Relaxed structures from a DFT study of the gas-phase ligand exchange Ga(C2H5)2F + Zn(C2H5)2 → Ga(C2H5)3 + Zn(C2H5)F

They can include metastable forms and fragments. Learned potentials proposed many of the starting structures.

An intermediate (8 C, 1 F, 1 Ga, 20 H and 1 Zn atoms, singlet), relaxed in ωB97X-D3(BJ):
31
pbc="F F F"
Ga -0.022 1.455 -0.788
C -0.805 2.141 -2.455
H -1.754 2.659 -2.23
H -0.13 2.915 -2.858
C -1.025 1.036 -3.495
H -1.449 1.423 -4.436
H -0.079 0.529 -3.742
H -1.718 0.261 -3.125
C 0.606 2.31 0.875
H 1.179 3.214 0.612
H -0.257 2.663 1.466
C 1.476 1.36 1.707
H 0.927 0.445 1.997
H 2.371 1.042 1.148
H 1.825 1.816 2.648
F 1.488 0.369 -1.341
Zn 0.682 -1.058 -0.193
C -1.299 -0.251 -0.124
H -1.548 -1.194 -0.654
H -2.002 0.437 -0.631
C -1.71 -0.358 1.355
H -1.145 -1.139 1.888
H -1.524 0.587 1.888
H -2.78 -0.597 1.472
C 1.53 -2.68 0.504
H 2.593 -2.445 0.687
H 1.531 -3.44 -0.297
C 0.89 -3.259 1.774
H 0.912 -2.538 2.609
H 1.407 -4.169 2.124
H -0.167 -3.532 1.615

An intermediate (8 C, 1 F, 1 Ga, 20 H and 1 Zn atoms, singlet), relaxed in ωB97X-D3(BJ):
31
pbc="F F F"
Ga 0.54 1.299 0.602
C -0.11 2.178 -1.039
H -0.517 3.167 -0.769
H 0.734 2.377 -1.722
C -1.186 1.339 -1.74
H -1.558 1.81 -2.665
H -0.805 0.344 -2.037
H -2.057 1.174 -1.086
C 1.572 1.902 2.161
H 2.557 2.275 1.83
H 1.054 2.773 2.599
C 1.737 0.799 3.213
H 0.758 0.436 3.566
H 2.277 -0.073 2.808
H 2.3 1.143 4.097
F -1.038 0.446 1.32
Zn -0.526 -1.115 0.152
C -1.736 -2.562 -0.375
H -1.768 -3.303 0.443
H -1.313 -3.097 -1.243
C -3.156 -2.071 -0.693
H -3.608 -1.547 0.165
H -3.164 -1.362 -1.538
H -3.834 -2.9 -0.962
C 1.516 -0.596 -0.118
H 1.708 -1.544 0.426
H 2.333 0.024 0.297
C 1.774 -0.792 -1.622
H 1.076 -1.519 -2.071
H 2.795 -1.157 -1.823
H 1.646 0.152 -2.173
